Calculated properties

| crystal | system | functional | remark | result |
|---|---|---|---|---|
| aqueous oxidation of the Si-B bond of SiH2(OH)-BH3⁻ (a cluster model of boron-doped silicon) by H2O2 | alternative path (not the lowest found) via multi-step oxidation, 3 extra explicit waters, 1 M etchant | LC-ωPBE-D3(BJ)/SMD//B3LYP-D4 | this method missed its lab check | ΔG‡ at 25 °C (maximum rise in G from the reactants or any prior minimum) 171.1 kJ/mol |
| the aqueous cleavage of the Si-Si bond of SiF3-SiH2PH2 (a cluster model of phosphorus-doped silicon) by F⁻ | 3 further explicit waters, etchant at 1 mol/L, an alternative to the lowest path found, associative path | ωB97M-V/SMD//B3LYP-D4 | this method missed its lab check; rough, as a constrained structure stands in for a saddle | ΔG‡ at 25 °C (maximum rise in G from the reactants or any prior minimum) 71.1 kJ/mol |
| aqueous-phase scission of the silicon–oxygen bond in Si(OSiH3)3-OH (a molecular model for SiO2) by the NH2O⁻ ion | 3 additional explicit water molecules, 1 M etchant, associative mechanism | ωB97M-V/SMD//B3LYP-D4 | this method missed its lab check | ΔG‡ at 25 °C (maximum rise in G from the reactants or any prior minimum) 83.3 kJ/mol; log10 of the per-bond transition state theory rate in s⁻¹ at 25 °C in 1 M etchant -1.8; decimal logarithm of the second-order Eyring rate coefficient per bond in dm³ mol⁻¹ s⁻¹ at 25 °C and infinite dilution 3.6 |
| the aqueous cleavage of the Si-Si bond of SiH2F-SiH3 (a cluster model of silicon) by NH2O⁻ | 3 further explicit waters, etchant at 1 mol/L, associative path | r²SCAN-D4/SMD//B3LYP-D4 | this method missed its lab check; rough, as its top isn't a saddle | Δ‡G at 25 °C (greatest increase from the reactants or any preceding local minimum, counting those off the path) 70.5 kJ/mol; log10 of the per-bond transition state theory rate in s⁻¹ at 25 °C in 1 M etchant 0.4 |